transition-state theory on rev-vdW-DF2//r2SCAN+rVV10 gives the reaction C8H17S* → C8H17* + S* at a full inhibitor layer of 1-octanethiol (bound by OctSH → C8H17S* + ½ H2; 6.1 per nm²) on bare Cu(111) (1.48 nm² cell) (remark: r2SCAN+rVV10 missed its lab check on layers' densities and losses; the product can fall back, so it assumes a further step that takes 1 s; the products may lie far above their lowest places; with estimated vibrations) a common logarithm of the net per-site reaction rate in s⁻¹ at 150 °C, competition from other reactions ignored of -15.3.